First-principles data

AlN(10-10), with one OH on each top Al and one H on each top N, after replacing 4.3 OH per nm² by F, reaction OH(surface) + 1/2 F2(g) → F(surface) + 1/2 O2(g) + 1/2 H2(g), 0.93 nm² surface cell by rev-vdW-DF2//r2SCAN+rVV10 (remark: not checked against measurements; the starting surface has a lower form) => cumulative average reaction energy up to this coverage, starting from zero -0.71 eV
amorphous indium gallium zinc oxide with an atomic ratio of In:Ga:Zn = 3:1:2, O atom (bonded to 2 In and 2 Zn; 3.90 Å from the defect) at an O vacancy (charge +2; the missing O was bonded to 1 In and 3 Zn; nearest metals Zn at 2.2 Å, In at 2.3 Å, Zn at 2.5 Å, Zn at 2.5 Å and Zn at 3.4 Å) by r2SCAN meta-GGA (remark: not checked against measurements; a learned potential made the glass; without the cell's charged background, about 0.2 eV higher per unit of positive charge; with the core hole its sign may differ) => O 1s binding energy shift in the initial-state approximation, relative to the O mean in the pristine film 0.20 eV, initial-state contribution to the O 1s binding energy shift, referenced to the same atom with no defect present 0.06 eV